{"compound": "CaRhSn₃", "space_group": "I4mm", "method": "GGA-PBEsol", "E_form [eV per atom]": -0.52}